DFT results

compound & symmetry & system & theory & remark & result \\
\hline
hexagonal Ta$_4$Nb$_3$ intermetallic & P6/mmm, no. 191 & - & PBEsol & - & theoretical band gap 0.00 eV \\
tetragonal Ge1 N4 Y2 Zn1 & I$\bar{4}$2m, no. 121 & - & PBEsol & - & static dielectric constant 14.4 \\
Mg2InSbO6 & R3 & - & optPBE-vdW & - & electron effective mass 0.31 m_e \\
LiMgPdSn-type CrFeCoGe & - & - & r2SCAN+rVV10 & - & volume 11.3 Å³/atom \\
Sc5Ga3N8 & C222 & - & TASK & - & theoretical smallest direct gap 2.001 eV \\
monoclinic Au$_4$Ag$_2$Cd$_3$ intermetallic & C2/m, no. 12 & -2.4% equibiaxial strain in (010) & r2SCAN & - & density of states within about 0.2 eV of the Fermi level 0.295 states/eV per atom; mean in-plane stress, positive in tension -2.730 GPa \\
monoclinic palladium chromium selenide PdCrSe$_4$ & P2/m, no. 10 & - & HSE06 & doubtful: it includes the strain energy of another functional's geometry & formation energy -0.45 eV/atom \\
orthorhombic cadmium zinc selenide CdZnSe$_2$ & Amm2, no. 38 & - & PBEsol+SOC & - & density of states within about 0.2 eV of the Fermi level 0.144 states/eV per atom \\
monoclinic cesium sodium zinc sulfide CsNaZnS$_2$ & C2/c, no. 15 & [100] axis strained uniaxially by -3% & HSE06 & - & theoretical band gap 3.53 eV \\
monoclinic Mn$_3$FePd$_4$ intermetallic & P2/m, no. 10 & -0.5% equibiaxial strain in (001) & PBEsol & - & lattice constant a 4.477 Å; lattice constant b 2.830 Å; lattice constant c 9.011 Å; density 9.607 g/cm³; mean distance to the nearest neighbour 2.641 Å; shortest distance from Pd to its first shell of neighbours 2.634 Å \\
orthorhombic TaPb$_2$ intermetallic & Fddd, no. 70 & - & SevenNet-l3i5 (machine-learned potential) & - & volume 24.9 Å³/atom \\
Na4BaAs2 & R-3m & - & r2SCAN & - & density 3.337 g/cm³; mean distance to the nearest neighbour 3.017 Å; lattice constant a 4.994 Å; lattice constant c 26.20 Å; mean distance from the Na site to its first shell of neighbours 3.146 Å \\
orthorhombic As1 Cu3 Se4 & Pmm2, no. 25 & - & r2SCAN & - & density of states within about 0.4 eV of the Fermi level 0.518 states/eV per atom; energy relative to the I-42m order 58.36 meV/atom \\
Sn2WMoS8 & P3m1 & - & rev-vdW-DF2 & - & volume 20.1 Å³/atom \\
tetragonal rubidium cesium niobium oxide Rb$_2$CsNbO$_4$ & I$\bar{4}$2m, no. 121 & +3% shear deformation between [001] and [100] & PBEsol & - & energy relative to the unstrained cell 0.854 meV/atom; shear stress 0.372 GPa \\
trigonal C1 N1 V1 W1 & P3m1, no. 156 & - & r2SCAN & - & formation energy -0.45 eV/atom \\
monoclinic potassium tetrachloroplumbate(II) & C2/m, no. 12 & - & GLLB-SC & - & theoretical smallest direct gap 5.920 eV \\
NbW3S7Te & P3m1 & - & PBEsol+DMFT & - & largest lasting moment of a d shell in the paramagnet 0.211 μB; largest instantaneous moment of a d shell 1.689 μB; mass enhancement of the quasiparticles 1.126 \\
monoclinic Re2 S7 Te1 Ti2 & Pm, no. 6 & at the lattice parameters of W$_2$Re$_2$S$_7$Te & r2SCAN+D3(BJ) & - & mean distance to the nearest neighbour 2.396 Å; mean distance from the Ti site to its first shell of neighbours 2.387 Å \\
rhombohedral copper indium tin oxide CuInSn$_2$O$_6$ & R3, no. 146 & [11$\bar{2}$0] axis strained uniaxially by -1% & MACE-MPA-0 (machine-learned potential) & - & energy relative to the unstrained cell 0.660 meV/atom; uniaxial stress, positive in tension -1.639 GPa \\
orthorhombic potassium trisulfide & Cmc2$_1$, no. 36 & - & evGW0@r2SCAN & - & theoretical band gap 3.42 eV \\
rhombohedral silver copper bromide Ag$_3$CuBr$_8$ & R$\bar{3}$m, no. 166 & - & PBEsol+DMFT & - & largest lasting moment of a d shell in the paramagnet 0.003 μB; largest instantaneous moment of a d shell 0.211 μB; mass enhancement of the quasiparticles 1.000 \\
tetragonal tantalum nickel germanide TaNiGe & P4/nmm, no. 129 & - & PBEsol & - & theoretical band gap 0.00 eV \\
hexagonal strontium nickel palladium silicide SrNiPdSi & P6$_3$mc, no. 186 & - & HSE06 & - & density of states within about 0.2 eV of the Fermi level 0.452 states/eV per atom \\